Computed values

Crystal; Space group; Theory; Density of states at the Fermi level [per eV per atom]
Au4SnP10; R3m; r²SCAN; 0.026